First-principles data

Formula & Symmetry & Case & Theory & Result \\
\hline
rhombohedral ZnMg₃S₃Se & No. 160 & (112̄0) plane strained biaxially by +0.5% & SevenNet-l3i5+D3(BJ) (machine-learned potential) & strain-induced change in total energy 0.332 meV atom⁻¹; mean in-plane stress σ∥ (positive = tensile) 0.473 GPa \\
tetragonal lanthanum oxytelluride & No. 139 & uniaxial [110] strain of +0.75% & PBEsol & strain-induced change in total energy 0.448 meV atom⁻¹; uniaxial tensile stress (negative in compression) 0.963 GPa \\
tetragonal SrAl₂Te₄ & No. 125 & (110) plane strained biaxially by -2% & PBEsol & strain-induced change in total energy 5.579 meV atom⁻¹; mean in-plane stress σ∥ (positive = tensile) -1.449 GPa \\
SnSi4Ge2C & Cm & -3% biaxial strain in the (001) plane & PET-OMat-S (machine-learned potential) & strain-induced change in total energy 16.77 meV atom⁻¹; mean in-plane stress σ∥ (positive = tensile) -4.551 GPa \\
trigonal Ba₃Au₂Zn₂As₄ & No. 164 & uniaxial [11̄00] strain of +3% & r2SCAN+D4 & strain-induced change in total energy 6.231 meV atom⁻¹; uniaxial tensile stress (negative in compression) 2.609 GPa \\
wurtzite cadmium selenide & - & (101̄0) plane strained biaxially by -1% & TPSS & strain-induced change in total energy 1.245 meV atom⁻¹; mean in-plane stress σ∥ (positive = tensile) -0.629 GPa \\
LiCu3TiTe4 & P-43m & +4.5% biaxial strain in the (111) plane & PBEsol & strain-induced change in total energy 17.35 meV atom⁻¹; mean in-plane stress σ∥ (positive = tensile) 2.534 GPa \\
Ag2ZnGeTe4 & I-4 & +1.2% shear strain between [100] and [001] & MACE-MPA-0 (machine-learned potential) & strain-induced change in total energy 0.255 meV atom⁻¹; σ_shear 0.214 GPa \\